DFT results

CaGeSe2O8 (R-3m) was studied in HSE06 hybrid DFT, where its theoretical smallest direct gap equals 4.413 eV.
Sc2Al3BN6 (R3) was studied in LC-ωPBE, where its theoretical smallest direct gap equals 9.971 eV.